MS-PBEl run on InGa4Al2As7 (space group R3m), neutral Al-on-Ga antisite (site 4 of 4), 42-atom cell, from the pure elements (remark: doubtful: it includes the strain energy of another functional's geometry) finished: formation energy = -0.42 eV
r2SCAN run on orthorhombic ordered PbS₀.₈Te₀.₂ (space group Immm), neutral vacant sulfur site (site 2 of 2), 30-atom cell, from the pure elements finished: formation energy = 2.51 eV
r2SCAN run on triclinic In₃GaAs₃Sb (space group P1), neutral native arsenic interstitial, 32-atom cell, from the pure elements finished: formation energy = 1.86 eV
r2SCAN run on monoclinic SrCa₂Ag₉ (space group C2/m), neutral calcium-on-silver antisite (site 1 of 3), 36-atom cell, from the pure elements finished: formation energy = 0.94 eV
rVV10 run on triclinic AgC₄NH₃I (space group P1̄), neutral vacant carbon site (site 4 of 4), 60-atom cell, from the pure elements finished: formation energy = 3.25 eV
SCAN run on Ti2Pt9Ge (space group P4/mmm), neutral Ti vacancy, 24-atom cell, from the pure elements (remark: doubtful: it includes the strain energy of another functional's geometry) finished: formation energy = 3.81 eV
PBEsol run on tetragonal CoNi₂AgAl₄ (space group P4/mmm), neutral vacant silver site, 32-atom cell, from the pure elements finished: formation energy = 0.24 eV
PBEsol run on trigonal Pt₂Ni₂Cu₂Al₉ (space group P3m1), neutral vacant platinum site (site 1 of 2), 45-atom cell, from the pure elements finished: formation energy = 3.07 eV
MACE-MPA-0 (machine-learned potential) run on tetragonal Ti₄MoNi (space group P4/mmm), neutral vacant molybdenum site, 24-atom cell, from the pure elements finished: formation energy = 1.50 eV
r2SCAN run on Ca2Mg6Y (space group P6/mmm), neutral Ca-on-Mg antisite, 27-atom cell, from the pure elements finished: formation energy = 0.53 eV
PBEsol run on cubic Y₂IrNi (space group Fm3̄m), neutral vacant iridium site, 32-atom cell, from the pure elements finished: formation energy = 1.72 eV
r2SCAN run on trigonal Co₆NiGe₄ (space group P3m1), neutral vacant cobalt site (site 1 of 6), 33-atom cell, from the pure elements (remark: doubtful) finished: formation energy = 0.64 eV
PET-OMAD-S (machine-learned potential) run on YPtSi2 (space group P21/m), neutral Si vacancy (4-fold site), 32-atom cell, from the pure elements finished: formation energy = 1.57 eV
PBEsol run on MgScNi (space group P4/mmm), neutral Ni vacancy, 24-atom cell, from the pure elements finished: formation energy = 1.24 eV
MS1 run on GaAl6P6As (space group R3m), neutral Ga-on-Al antisite (site 5 of 6), 42-atom cell, from the pure elements (remark: doubtful: it includes the strain energy of another functional's geometry) finished: formation energy = 0.67 eV
r2SCAN run on tetragonal La₂RhAu₃Zn₄ (space group P4̄m2), neutral vacant zinc site (site 1 of 3), 30-atom cell, from the pure elements finished: formation energy = 0.96 eV
r2SCAN run on tetragonal Sr₂MgAg₄Ga₃ (space group P4̄m2), neutral native gallium interstitial, 30-atom cell, from the pure elements finished: formation energy = 0.86 eV
rVV10 run on trigonal HfZrTiTe₆ (space group P3m1), neutral vacant tellurium site (site 1 of 6), 36-atom cell, from the pure elements finished: formation energy = 2.89 eV
MS0 run on orthorhombic MgCuAs (space group Pnma), neutral vacant magnesium site (8-fold site), 48-atom cell, from the pure elements (remark: doubtful: it includes the strain energy of another functional's geometry) finished: formation energy = 0.82 eV
TM run on tetragonal ordered LaIn₀.₂Al₀.₈ (space group P4/mmm), neutral vacant lanthanum site (site 3 of 3), 40-atom cell, from the pure elements (remark: doubtful: it includes the strain energy of another functional's geometry) finished: formation energy = 2.47 eV
r2SCAN+D3(BJ) run on ScRuGa5 (space group P4/mmm), neutral Sc vacancy, 28-atom cell, from the pure elements finished: formation energy = 3.00 eV
r2SCAN run on tetragonal La₂Ir₃PdAl₄ (space group P4̄m2), neutral palladium-on-lanthanum antisite, 40-atom cell, from the pure elements finished: formation energy = 2.60 eV
SevenNet-l3i5 (machine-learned potential) run on monoclinic Ni₆AuZn₅ (space group P2/m), neutral gold-on-nickel antisite (next to 2 Au, 4 Ni and 6 Zn), 24-atom cell, from the pure elements finished: formation energy = 0.44 eV
PBEsol run on triclinic Zr₂TaMoC₄ (space group P1), neutral hydrogen in an interstitial position, 32-atom cell, from the pure elements finished: formation energy = 0.89 eV